DFT (r2SCAN) gives the (100) facet of Al2GaBN4 [I-4] (film thickness 4.2 Å) a nearest-neighbor distance averaged over all atoms of 1.703 Å, an extent of the slab's atomic coordinates along the surface normal of 2.902 Å and a minimum nearest-neighbour distance of 1.462 Å. DFT (r2SCAN) gives the (10-10) facet of V2HfB6 [P6/mmm] (film thickness 9.1 Å) a nearest-neighbor distance averaged over all atoms of 1.932 Å, an extent of the slab's atomic coordinates along the surface normal of 7.680 Å and a minimum nearest-neighbour distance of 1.702 Å. DFT (r2SCAN) predicts that the (11-20) facet of Zr2S [P-3m1] (film thickness 14.1 Å) has a nearest-neighbor distance averaged over all atoms of 2.557 Å, an extent of the slab's atomic coordinates along the surface normal of 12.88 Å and a minimum nearest-neighbour distance of 2.501 Å. DFT (r2SCAN) predicts that the (100) facet of CuAuSrSi2 [I-4m2] (film thickness 8.5 Å) has a nearest-neighbor distance averaged over all atoms of 2.579 Å, an extent of the slab's atomic coordinates along the surface normal of 6.636 Å and a minimum nearest-neighbour distance of 2.395 Å. DFT (r2SCAN) gives the (100) facet of mercuric sulfide [Pmn21] (film thickness 3.8 Å) a nearest-neighbor distance averaged over all atoms of 2.447 Å, an extent of the slab's atomic coordinates along the surface normal of 2.308 Å and a minimum nearest-neighbour distance of 2.447 Å. DFT (r2SCAN) gives the (110) surface of YAuAgAl [F-43m] (9.5 Å film) a nearest-neighbor distance averaged over all atoms of 2.726 Å, an extent of the slab's atomic coordinates along the surface normal of 8.813 Å and a minimum nearest-neighbour distance of 2.614 Å. DFT (r2SCAN) predicts that the (010) facet of WV9 [P21/m] (film thickness 6.3 Å) has a nearest-neighbor distance averaged over all atoms of 2.524 Å, an extent of the slab's atomic coordinates along the surface normal of 4.209 Å and a minimum nearest-neighbour distance of 2.501 Å. DFT (r2SCAN) predicts that the (110) facet of Nb3Ta8 [C2/m] (film thickness 13.3 Å) has a nearest-neighbor distance averaged over all atoms of 2.763 Å, an extent of the slab's atomic coordinates along the surface normal of 12.33 Å and a minimum nearest-neighbour distance of 2.618 Å. DFT (r2SCAN) gives the (001) facet of ZnNi2Y [Pmma] (film thickness 13.0 Å) a nearest-neighbor distance averaged over all atoms of 2.488 Å, an extent of the slab's atomic coordinates along the surface normal of 10.85 Å and a minimum nearest-neighbour distance of 2.410 Å. DFT (r2SCAN) predicts that the (100) surface of TiNbSb [I4mm] (5.3 Å film) has a nearest-neighbor distance averaged over all atoms of 2.709 Å, an extent of the slab's atomic coordinates along the surface normal of 3.946 Å and a minimum nearest-neighbour distance of 2.577 Å. DFT (r2SCAN) predicts that the (10-10) facet of NbHf2C3 [P-3m1] (film thickness 11.1 Å) has a nearest-neighbor distance averaged over all atoms of 2.176 Å, an extent of the slab's atomic coordinates along the surface normal of 9.914 Å and a minimum nearest-neighbour distance of 2.038 Å. hybrid DFT (HSE06) gives the (010) surface of MgHgS2 [Pna21] (8.1 Å film) a nearest-neighbor distance averaged over all atoms of 2.417 Å, an extent of the slab's atomic coordinates along the surface normal of 6.535 Å and a minimum nearest-neighbour distance of 2.362 Å.